Calculated properties

With r²SCAN, we obtain for Sc$_2$Ga$_3$ in #63 a Sc 3d PDOS at E$_F$ (states/eV/Sc atom) of 0.77, a Ga 4s PDOS at E$_F$ (states/eV/Ga atom) of 0.018 and a Ga 4p PDOS at E$_F$ (states/eV/Ga atom) of 0.19. With r²SCAN, we obtain for HfNi$_2$Si$_2$ in #139 a Hf 5d PDOS at E$_F$ (states/eV/Hf atom) of 0.66, a Ni 3d PDOS at E$_F$ (states/eV/Ni atom) of 0.55 and a Si 3p PDOS at E$_F$ (states/eV/Si atom) of 0.19. With r²SCAN, we obtain for CaMg$_3$Ni$_8$ in #160 a Ca 3d PDOS at E$_F$ (states/eV/Ca atom) of 0.29 and a Ni 3d PDOS at E$_F$ (states/eV/Ni atom) of 0.89. Calculations on ZnCr$_3$(SO$_4$)$_6$ in #146 with r2SCAN+U yield a Zn 3d PDOS at E$_F$ (states/eV/Zn atom) of 0.092, a Cr 3d PDOS at E$_F$ (states/eV/Cr atom) of 0.79, a S 3p PDOS at E$_F$ (states/eV/S atom) of 0.004 and an O 2p PDOS at E$_F$ (states/eV/O atom) of 0.17. With r²SCAN, we obtain for Sr2CoPdN in P4/mmm a Sr 4d PDOS at E$_F$ (states/eV/Sr atom) of 0.18, a Co 3d PDOS at E$_F$ (states/eV/Co atom) of 0.15, a Pd 4d PDOS at E$_F$ (states/eV/Pd atom) of 0.11 and a N 2p PDOS at E$_F$ (states/eV/N atom) of 0.015. With r²SCAN, we obtain for hexagonal PdTe a Pd 4d PDOS at E$_F$ (states/eV/Pd atom) of 0.35, a Te 5s PDOS at E$_F$ (states/eV/Te atom) of 0.049 and a Te 5p PDOS at E$_F$ (states/eV/Te atom) of 0.59. Calculations on CoSc$_6$Te$_5$ in #12 with r2SCAN+rVV10 yield a Co 3d PDOS at E$_F$ (states/eV/Co atom) of 0.040, a Sc 3d PDOS at E$_F$ (states/eV/Sc atom) of 0.29, a Te 5s PDOS at E$_F$ (states/eV/Te atom) of 0.002 and a Te 5p PDOS at E$_F$ (states/eV/Te atom) of 0.031. With r2SCAN+rVV10, we obtain for InSnSbSe in R3m a Se 4p PDOS at E$_F$ (states/eV/Se atom) of 0.12.